Formula; Case; Functional; Remark; ΔH_r at 298 K [eV]
reaction MoBr4(g) + 2 H2O(g) → Mo(s) + O2(g) + 4 HBr(g); -; ωB97M(2) with measured sublimation enthalpies; the same calculation in ωB97M-V missed its lab check; 5.07
reaction Ir(cod)Cp(g) + 35/4 CH3OH(g) → Ir(s) + 35/4 CO(g) + 13 CH4(g); cod: 1,5-cyclooctadiene; CCSD(T) with measured sublimation enthalpies; -; -4.00
reaction Rh(CH2CHCH2)(CO)2(g) + 1/2 CH3OH(g) → Rh(s) + CH3CHCH2(g) + 1/2 HCHO(g) + 2 CO(g); -; ωB97M(2) with measured sublimation enthalpies; the same calculation in ωB97M-V missed its lab check; 0.67
reaction Ni(CH2CHCH2)Cp(g) + 2/3 Si3H8(g) → NiSi2(s) + 4 C2H2(g) + 11/3 H2(g); -; ωB97M(2) with measured sublimation enthalpies and rev-vdW-DF2's formation energy of the solid; the same calculation in ωB97M-V missed its lab check; 6.93
reaction Ru(cymene)(chd)(g) + 16 HCOOH(g) → Ru(s) + 32 CO(g) + 27 H2(g); chd: 1,3-cyclohexadiene, cymene: p-cymene; ωB97M(2) with measured sublimation enthalpies; the same calculation in ωB97M-V missed its lab check; 25.77
reaction MoBr₄(gas) + 4 SiH₃N(CH₃)₂(gas) ⟶ MoSi₂(solid) + 4 CH₃NCH₂(gas) + 2 SiBr₂(gas) + 8 H₂(gas); -; ωB97M-V with measured sublimation enthalpies and rev-vdW-DF2's formation energy of the solid; this method missed its lab check; 3.48
reaction Pt(MeCp)(CH3)3(g) + SiH2I2(g) → PtSi(s) + cyclo[C(CH2)CHCHCHCH](g) + 3/2 C2H4(g) + 2 H2(g) + 2 HI(g); -; ωB97M-V with measured sublimation enthalpies and rev-vdW-DF2's formation energy of the solid; this method missed its lab check; 0.66
the reaction TiBr4(g) + 4/3 Si3H8(g) → TiSi2(s) + 2 SiBr2(g) + 16/3 H2(g); -; ωB97M-V with measured sublimation enthalpies and rev-vdW-DF2's formation energy of the solid; this method missed its lab check; 1.01
reaction NbCp(CO)4(g) + 2 SiHCl3(g) + 17/6 H2(g) → NbSi2(s) + 5/3 CH3CCH(g) + 4 CO(g) + 6 HCl(g); -; CCSD(T) with measured sublimation enthalpies and rev-vdW-DF2's formation energy of the solid; -; 6.79
the reaction Rh(acac)(CO)2(g) + 2 Al(CH3)2Cl(g) → RhAl(s) + Al(CH3)Cl2(g) + CH3CCC(CH3)O(g) + C2H2(g) + 3 CO(g) + 4 H2(g); acac: acetylacetonate; ωB97M(2) with measured sublimation enthalpies and rev-vdW-DF2's formation energy of the solid; the same calculation in ωB97M-V missed its lab check; 5.02
reaction 2 Ru(dmbd)(CO)3(g) + 3 SiH4(g) → Ru2Si3(s) + 6 C2H2(g) + 6 CO(g) + 10 H2(g); dmbd: 2,3-dimethylbutadiene; CCSD(T) with measured sublimation enthalpies and rev-vdW-DF2's formation energy of the solid; -; 13.21
TaI₅(g) + 13/4 SiH₃CH₃(g) → TaSi₂(s) + 5/4 SiI₄(g) + 13/4 H₂(g) + 13/4 CH₄(g); -; CCSD(T) with measured sublimation enthalpies and rev-vdW-DF2's formation energy of the solid; -; -2.76
the reaction ScCp3(g) + 3/2 [Al(N(CH3)2)3]2(g) → Al3Sc(s) + 9 CH3NCH2(g) + 15/2 C2H2(g) + 9/2 H2(g); -; ωB97M(2) with measured sublimation enthalpies and rev-vdW-DF2's formation energy of the solid; the same calculation in ωB97M-V missed its lab check; 31.37
reaction 3 Rh(C2H4)2Cp(g) + 8 SiH2I2(g) → Rh3Si4(s) + 3 CpH(g) + 4 SiI4(g) + 6 C2H4(g) + 13/2 H2(g); -; ωB97M(2) with measured sublimation enthalpies and rev-vdW-DF2's formation energy of the solid; the same calculation in ωB97M-V missed its lab check; -4.15
reaction 3 Ir(CH2CHCH2)(CO)3(g) + SiH2Cl2(g) → Ir3Si(s) + 3/2 CH3CHCH2(g) + 3/2 CH2CCH2(g) + 9 CO(g) + 2 HCl(g); -; ωB97M(2) with measured sublimation enthalpies and rev-vdW-DF2's formation energy of the solid; the same calculation in ωB97M-V missed its lab check; 6.86
reaction TaI5(g) + 7/3 [AlCl3]2(g) + 7 H2(g) → Al3Ta(s) + 5/3 AlI3(g) + 14 HCl(g); -; ωB97M-V with measured sublimation enthalpies and rev-vdW-DF2's formation energy of the solid; this method missed its lab check; 14.26